Simulation summary

According to DFT (r2SCAN), AlY3GeO8 (Cm) has a mean first-shell distance ⟨R⟩ for the Y site of 2.199 Å.